| formula | case | theory | remark | molecular adsorption energy (negative if bound) [eV] |
|---|---|---|---|---|
| amorphous SiO$_2$ surface with an OH density of 4.1 nm⁻² | tetraisopropoxohafnium adsorbed on a full inhibitor layer of bis(dimethylamino)dimethylsilane (bound by SiMe2(NMe2)2 + H* → SiC4H12N* + C2H7N; 2.1 per nm²), less one molecule per cell,, 1.45 nm² supercell | ωB97M-V//r2SCAN+rVV10 | not checked against measurements; crowded by its periodic images; one patch of a glass that a learned potential made; the reference layer relaxed to a lower form; the slab has a lower form | -1.32 |